First-principles data

triclinic C₁₃H₂₂SSi₂ [P1̄] was studied in r2SCAN+rVV10, where its band gap pressure coefficient equals -119 meV/GPa, its calculated V(dE_g/dV) equals 0.88 eV, its calculated change in the smallest direct energy gap per unit volumetric strain equals 0.74 eV and its incompressibility K equals 7.4 GPa.
orthorhombic Ba2 Bi2 Sr1 [Ibam] was studied in r2SCAN+rVV10, where its band gap pressure coefficient equals 50.1 meV/GPa, its calculated V(dE_g/dV) equals -1.25 eV, its calculated change in the smallest direct energy gap per unit volumetric strain equals 2.21 eV and its incompressibility K equals 25.0 GPa.
Within r2SCAN, AgCuAl2S4 [I-42m] is found to have a band gap pressure coefficient of 58.2 meV/GPa, a calculated V(dE_g/dV) of -4.70 eV, a calculated change in the smallest direct energy gap per unit volumetric strain of -4.70 eV and an incompressibility K of 80.7 GPa.
Within r2SCAN+rVV10, orthorhombic Cd1 Cs1 Er1 Te3 [Cmcm] (remark: 4f levels left out) is found to have a band gap pressure coefficient of -93.5 meV/GPa, a calculated V(dE_g/dV) of 1.99 eV, a calculated change in the smallest direct energy gap per unit volumetric strain of 0.93 eV and an incompressibility K of 21.2 GPa.
Within r2SCAN, tetragonal Na1 O2 Pr1 [I4₁/amd] (remark: 4f levels left out) is found to have a band gap pressure coefficient of 95.9 meV/GPa, a calculated V(dE_g/dV) of -7.45 eV, a calculated change in the smallest direct energy gap per unit volumetric strain of -7.40 eV and an incompressibility K of 77.7 GPa.
Within r2SCAN+rVV10, tetragonal Ag1 In2 P1 Se2 [I4̄m2] is found to have a band gap pressure coefficient of 40.7 meV/GPa, a calculated V(dE_g/dV) of -2.40 eV, a calculated change in the smallest direct energy gap per unit volumetric strain of -2.40 eV and an incompressibility K of 59.0 GPa.
Within r2SCAN, rhombohedral O12 Sb5 Y1 [R3̄m] is found to have a band gap pressure coefficient of 33.0 meV/GPa, a calculated V(dE_g/dV) of -3.30 eV, a calculated change in the smallest direct energy gap per unit volumetric strain of -3.73 eV and an incompressibility K of 100 GPa.
MnTi(BO3)2 [R-3] was studied in r2SCAN+U, where its band gap pressure coefficient equals -33.2 meV/GPa, its calculated V(dE_g/dV) equals 4.92 eV, its calculated change in the smallest direct energy gap per unit volumetric strain equals 4.71 eV, its volume scaling exponent of the magnetic moment equals 0.09 and its incompressibility K equals 148 GPa.